* NaTc3Rh3P4 (space group P-6m2), (10-10) facet: PET-MAD transition-state energy for splitting N2 by a learned potential, which relaxed the structures 1.83 eV, adsorption energy of whole N2 by a learned potential, which relaxed the structures -0.85 eV, energy of N2's fragments side by side by a learned potential, which relaxed the structures 1.15 eV